Computed values

Compound	Space group	System	Theory	Remark	Result
COH adspecies on the Si termination of Mo₃Si(110)	-	-	r2SCAN+rVV10//rev-vdW-DF2	the same calculation in rev-vdW-DF2 missed its lab check	formation energy (gas-phase references: CH₄, H₂O, H₂) 2.31 eV
fluorine-terminated bixbyite-type In₂O₃(111) with a F surface density of 3.4 nm⁻²	-	reaction In* + F* + HCOOH(g) → In(HCOO)* + HF(g) at a top In atom (originally bonded to 3 O and 3 F), periodic surface cell, 1.78 nm² in area	ωB97M-V//r2SCAN+rVV10	not checked against measurements; a state may be metastable	reaction energy of the ligand's uptake -0.11 eV
amorphous InGaZnO4 (cooled at 3 K/ps)	-	O atom (bonded to 4 In at 2.16 to 2.40 Å), defect-free, quenched sample 3	HSE06 on r2SCAN geometries	such values missed their lab check; a learned potential made the glass	C_Q(¹⁷O) 1.44 MHz
amorphous In-Ga-Zn oxide (In:Ga:Zn = 10:1:1)	-	In atom (bonded to 6 O; 2.55 Å from the defect) at interstitial H (charge +1; as a hydroxyl; nearest metals In at 2.5 Å, In at 2.6 Å, Zn at 2.8 Å, In at 3.1 Å and Ga at 3.3 Å)	r²SCAN	not checked against measurements; a learned potential made the glass; without the cell's charged background, about 0.2 eV higher per unit of positive charge; with the core hole its sign may differ	initial-state chemical shift of the In 1s binding energy from its mean in the defect-free film 0.03 eV; In 1s binding energy shift without final-state effects, relative to the same atom in the absence of the defect 0.24 eV
amorphous As2Se3	-	reaction As-Se + H2O → As-OH + H-Se of one molecule with one As-Se bond, at one 2.43 Å bond picked as typical, with the attacked As bonded to 3 Se, and the leaving Se to 2 As at an angle of 98° to the bond, before the molecule comes	r2SCAN+rVV10	a learned potential made the glass	Bader charge on As at the site of attack 0.55 e; q_Bader(leaving Se) -0.38 e
reaction of RuCl₂(CO)₃ with SiH₄ to form Ru(SiH₃)Cl(CO)₃ and HCl in the gas phase	-	-	r2SCAN-D4//ωB97X-D3(BJ)	not checked against measurements	singlet TS enthalpy relative to isolated reactants (T = 298 K) 2.6 kJ/mol
Si-O bond breaking by H2O, with assistance from H₃PO₄, in the water-solvated Si(OSiH₃)₂(OCH₃)-OSiH₃ cluster model of SiO₂	-	3 added explicit waters, c(etchant) = 1 mol/L, along the associative path	ωB97M-V/SMD//B3LYP-D4	this method missed its lab check	ΔG(separated reactants → adduct IM3) at 25 °C 66.5 kJ/mol; Gibbs energy of the fourth transition state relative to the separated reactants (Si-O breaks and 3 H transfers, 25 °C) 104.3 kJ/mol; G(product complex) − G(separated reactants) at 25 °C 40.6 kJ/mol
monoclinic HfO₂	-	substitutional Ti on the Hf site complexed with an O vacancy defect, charge -1, spin 1/2, on the O site with 3 Hf at a mean 2.08 Å, about C1 symmetry, nucleus: Hf with 7 O at 2.05 to 2.24 Å, 3.55 Å from the atom with the most spin	HSE06	hardly checked against measurements for such a metal; the isotropic part lacks core polarization	isotropic component of the ¹⁷⁷Hf hyperfine tensor 7.04 MHz; axial hyperfine constant b of hafnium-177 with A∥ = a + 2b -0.27 MHz
otherwise chlorine-terminated Si(001)-2×1 surface	-	reaction CH3* + H* → CH4(g) (recombinative desorption) at the two atoms of one dimer (Si-CH3 and Ge-H), simulation box cross-sectional area: 2.36 nm2	r2SCAN+rVV10	other bonds change too; the surface rearranged as it relaxed	outward dipole change Δμ per cell (TS − initial surface) 0.09 e Å; Hirshfeld charge at the TS geometry of the Si atom taking part in the reaction 0.12 e; Hirshfeld charge at the TS geometry of the Ge atom taking part in the reaction -0.05 e; Hirshfeld charge at the TS geometry of the H atom taking part in the reaction 0.04 e; Hirshfeld charge at the TS geometry of the C atom taking part in the reaction -0.14 e; outward dipole moment change Δμ per cell after the reaction step, relative to the surface before it, excluding any gas-phase product -0.14 e Å
clean (0001) facet of Ru	-	MoO2Cl2 adsorbed on a full inhibitor layer of butylphosphonic acid (bound by BuPO3H2 → PC4H10O3* + ½ H2; 5.7 per nm²), 1.57 nm² of surface per supercell	r2SCAN+rVV10	not checked against measurements; the adsorbed precursor is ionized, so this holds only at about one per cell; the reference layer relaxed to a lower form	energy of molecular adsorption, with negative values meaning bound -0.83 eV
clean (110) facet of Mo	-	reaction Mo(C6H6)2 → C12H11Mo* + H* (by C-H scission) at a full inhibitor layer of (dimethylamino)trimethylsilane (bound by SiMe3(NMe2) → SiC5H14N* + ½ H2; 2.0 per nm²), 1.54 nm² supercell, gas pressure 10 Pa	transition-state theory on r2SCAN+rVV10	not checked against measurements; a structure isn't fully relaxed; an unconfirmed saddle; assumes that the H is carried off; the inhibitors move aside, over an unknown barrier; with estimated vibrations	log10 of the site-normalized net reaction rate in s⁻¹ at 150 °C, with competing channels neglected -2.3; log10 of the site-normalized net reaction rate in s⁻¹ at 250 °C, with competing channels neglected -2.1; log10 of the site-normalized net reaction rate in s⁻¹ at 350 °C, with competing channels neglected -1.8
HfZrO4	Cmmm	Sb on Zr's site	HSE06	this method missed its lab check	maximum stable charge state, q_max 1 e; minimum stable charge q_min -1 e
reconstructed, initially bare β-Ga₂O₃(010) surface with 5.1 HCl/nm² adsorbed	-	removal of one surface atom as H2O(g), periodic surface cell, 1.37 nm² in area	rev-vdW-DF2//r2SCAN+rVV10	not checked against measurements; a rebuilt layer, which a real surface needn't reach; an upper bound	minimum removal energy over the sites sampled, any ligands coming from the surface 2.08 eV
reaction Ni(dmap)* → Ni(CH3N(CH3)CH2C(CH3)O)* + H* on NiSi(111)	-	dmap: 1-dimethylamino-2-propoxide	non-spin-polarized r2SCAN+rVV10//rev-vdW-DF2 in VASP	the same calculation in rev-vdW-DF2 missed its lab check; these minima needn't be the lowest	ETS − E_min, with min the local minimum just before the transition state 1.315 eV; Ea,rev from the local minimum directly following the TS 0.087 eV
reaction Rh(MeCp)(chd)* → Rh(MeCp)* + chd* on Rh(211)	-	chd: 1,3-cyclohexadiene	r2SCAN+rVV10//rev-vdW-DF2	the same calculation in rev-vdW-DF2 missed its lab check; DFT didn't follow the whole path; the slab's lower magnetic state isn't used	Ea from the adsorbed reactant 0.11 eV; transition-state energy referenced to the vapor-phase reactant -3.59 eV
amorphous In-Zn mixed oxide with a molar In-to-Zn ratio of 1:1	-	O atom (bonded to 4 Zn at 1.89 to 1.98 Å), defect-free, melt-quenched sample 1	r2SCAN with semicore states	such values missed their lab check; a learned potential made the glass	C_Q(¹⁷O) 2.06 MHz
Si at the Rh/α-Al₂O₃ coincidence phase boundary, (111) plane of Rh against the Al-terminated (0001) plane of α-Al₂O₃	-	1 solute per 0.75 nm², 3:1 surface unit cell match, twist angle 30°, Al₂O₃ strain -2.2% and -2.2%	r²SCAN	not checked against measurements; an idealized interface, with no sites tried inside the Al2O3; the cell's two interfaces act on each other across the thin layer; the host has moments that may be an artifact	ΔE_seg^s, bulk Rh substitutional site → Rh fracture surface (negative if segregation is favored) -0.57 eV
amorphous In-Ga-Zn-O (In:Ga:Zn = 5:1:3)	-	Zn atom (bonded to 5 O at 1.98 to 2.30 Å), defect-free, melt-quenched sample 2	LAK on r2SCAN geometries	such values missed their lab check; a learned potential made the glass	C_Q (e²qQ/h) of ⁶⁷Zn 8.2 MHz
RP Sr₂TiO₄	-	(001) film clamped to the lattice of SrMoO3, space group Fmm2, the ideal Ruddlesden-Popper cell's axes a ≤ b	PBEsol	the same calculation in r2SCAN+rVV10 missed its lab check; functionals disagree on how polar it is; the cell is polar, so this may be a frozen ferroelectric's response; its symmetry isn't settled; r2SCAN+rVV10 missed a lab check of how strain shifts anatase's soft mode	soft-mode frequency (E ∥ a) 49 cm-1; soft TO mode frequency for E ∥ b 49 cm-1; soft TO mode frequency for E ∥ c 213 cm-1; soft-mode share of the a-axis lattice permittivity 0.69; soft-mode fraction of the ionic dielectric constant along b 0.69; Δε_soft/ε_ion along c 0.32
CCCC(a) → 2 C2(a) step on a tetragonal WSi₂(112) slab with Si termination	-	-	rev-vdW-DF2	not checked against measurements	energy of reaction with all species adsorbed separately 0.96 eV
p(2×2) asymmetric-dimer phase of bare Si(100)	-	band of the symmetric Si-C stretch of CH3 bonded to Si (one mode per cell) at the reacting site after the step SiMe3Cl → SiMe3* + Cl*, computational cell 1.2 nm² in area	rev-vdW-DF2	the product may have lower forms	harmonic vibrational wavenumber ν̃ 600 cm-1
amorphous In-Ga-Zn-O (In:Ga:Zn = 1:1:2)	-	In atom (neighbours O at 2.07, 2.09, 2.14, 2.19 and 2.24 Å; nearest metal In at 3.04 Å), defect-free, melt-quenched sample 3	HSE06 ΔSCF on r2SCAN geometries	not checked against measurements; a learned potential made the glass	core-electron binding energy shift ΔCEBE of In 3d from the In mean in the defect-free film 0.13 eV
Nb₃Te₄	P6₃/m	r2SCAN-relaxed structure	PBEsol + Boltzmann transport with a constant mean free path	not checked against measurements; without dispersion, so weakly bound layers or chains may lie too far apart	transverse orbital magnetoresistance ratio averaged over three axes for field times mean free path of 100 T nm 1.2 %; transverse orbital magnetoresistance ratio averaged over three axes for field times mean free path of 1000 T nm 42 %; longitudinal Lorentz-force magnetoresistance Δρ/ρ0 (three-axis mean, B × mean free path = 100 T nm) 0.60 %; longitudinal Lorentz-force magnetoresistance Δρ/ρ0 (three-axis mean, B × mean free path = 1000 T nm) 19 %
the gas-phase reaction AlH2(NiPr2) → AlH + HNiPr2	-	-	r2SCAN-D4//PBE0-D3(BJ)	not checked against measurements	molar enthalpy of reaction, Δ_rH_m, at 298 K 222.2 kJ/mol